K2NiF4-type Ca2SiO4 [I4/mmm], interstitial Si, in the growth that favours it most | r2SCAN with HSE06 band edges | E_form at the VBM (q = +3) -1.71 eV | E_form at the VBM (q = +2) 1.09 eV
Al2SrGeO6 [C2/c], germanium on the aluminum site (GeAl), at the allowed chemical potentials that minimize its formation energy | r2SCAN with HSE06 band edges (remark: further charges may be stable) | E_form at the VBM (q = +1) -3.14 eV
La2ZrS5 [Pnma] | r2SCAN+SOC | intrinsic electrical conductivity divided by the relaxation time at 600 K 3.8e-06 ×10¹⁸ per Ω m s
Hf2N2Se [P63/mmc], niobium on the hafnium site (NbHf), at the allowed chemical potentials that minimize its formation energy | r2SCAN with HSE06 band edges | formation energy with the Fermi level at midgap 0.14 eV
K8I3Cl4 [C2/m] | r2SCAN+rVV10 | shortest K–Cl distance 3.17 angstrom | shortest K–I distance 3.32 angstrom
Ru2FeRbO8 [C2/m] | r2SCAN+SOC | magnetic anisotropy constant K 0.36 MJ/m³ | magnetocrystalline energy 0.15 meV per magnetic atom
MnIn2OsO8 [Cmmm] | r2SCAN+U | Os-site Vzz 23.1 ×10²¹ V/m² | EFG asymmetry parameter η at the Os site 0.64 | absolute value of eQV_zz/h at the osmium nucleus 481 MHz | highest nuclear quadrupole resonance frequency of osmium 256 MHz
AuNp2Sb4 [P-4m2], Au-197 Moessbauer spectrometry | r2SCAN+rVV10 | gold quadrupole splitting Δ -0.04 mm/s | Au-site Vzz -0.37 ×10²¹ V/m² | EFG asymmetry parameter η at the Au site 0.00
Ir2Rh9Ni [P4/mmm] | r2SCAN+SOC | orbital moment of Ni for c-axis magnetisation 0.046 μB | orbital moment of Ir for c-axis magnetisation 0.017 μB
GeSi2O6 [C2/c], for T = 600 K | r2SCAN | lattice contribution to the thermal conductivity 3.3 W/(m K) | κL (isotopically pure) 3.3 W/(m K) | polycrystalline lattice thermal conductivity (100 nm grain size) 3.0 W/(m K) | thermal diffusivity due to phonons 1.3 mm²/s | heat-capacity-weighted anharmonic linewidth (% of frequency) 3.5
WYBa2O6 [P42/m] | r2SCAN+U | W-site Vzz 13.8 ×10²¹ V/m² | EFG asymmetry parameter η at the W site 0.17
Ga2Co4LaCa2 [C2/m] | r2SCAN+SOC | orbital moment of La with magnetisation in the [1 0 −0.96] direction 0.000 μB | orbital moment of Ga with magnetisation in the [1 0 −0.96] direction -0.003 μB | m_orb(La) for M ∥ b -0.022 μB | m_orb(Ga) for M ∥ b 0.006 μB
TiW(100) (Fd-3m) [bcc (100)] grown on NbAs(001) (I41md) | r2SCAN+rVV10 (remark: the work of separation and contact potential missed their lab checks) | work of separation per unit area 2.94 J/m² | work function difference (film minus the substrate) -0.44 eV
IrCr2C [P63/mmc] | r2SCAN | Ir-site Vzz -9.27 ×10²¹ V/m² | EFG asymmetry parameter η at the Ir site 0.06
TiV2Al [P4/mmm] | r2SCAN | energy by which the best altermagnetic configuration is favored over the best non-altermagnetic one 40 meV per magnetic atom
C12H16I3KMnO15 [P1] | r2SCAN+U+rVV10 shifted to the HSE06 gap | Abbe number (νd) 11
IrRhLa2As2O2 [P-4m2] | r2SCAN | Rh-site Vzz 0.36 ×10²¹ V/m²
CuPtYSi2 [I-4m2] | r2SCAN | EFG asymmetry parameter η at the Si site 0.94
AuRbC2 [P4/mmm] | r2SCAN | absolute value of eQV_zz/h at the gold nucleus 1339 MHz | highest nuclear quadrupole resonance frequency of gold 670 MHz | C-site Vzz -4.44 ×10²¹ V/m²
IrMnPbO6 [P-31c] | r2SCAN+SOC | magnetic anisotropy constant K 21.5 MJ/m³ | magnetocrystalline energy 7.9 meV per magnetic atom
OsLaBa2O6 [Fm-3m] | r2SCAN+SOC | orbital moment of Os for c-axis magnetisation -0.079 μB | orbital moment of O for c-axis magnetisation 0.008 μB | orbital moment μL of Os with magnetisation parallel to [110] -0.079 μB | orbital moment μL of O with magnetisation parallel to [110] 0.008 μB
CrCo7 [P-6m2] | r2SCAN+SOC | magnetic anisotropy constant K -0.27 MJ/m³ | magnetocrystalline energy -0.018 meV per magnetic atom
AuNa2As [Cmcm], Au-197 Moessbauer spectrometry | r2SCAN | gold quadrupole splitting Δ -5.04 mm/s | Au-site Vzz -45.5 ×10²¹ V/m² | EFG asymmetry parameter η at the Au site 0.51
GaCd2CuS4 [Cm] | r2SCAN | RMS atomic displacement (Ga, a axis, 298 K) 0.099 angstrom | Ga rms displacement from equilibrium along b, ⟨u_b²⟩^(1/2), at 298 K 0.103 angstrom | r.m.s. amplitude of thermal vibration of Ga along the c-axis at T = 298 K 0.104 angstrom | RMS atomic displacement (S, a axis, 298 K) 0.106 angstrom | S rms displacement from equilibrium along b, ⟨u_b²⟩^(1/2), at 298 K 0.111 angstrom | r.m.s. amplitude of thermal vibration of S along the c-axis at T = 298 K 0.113 angstrom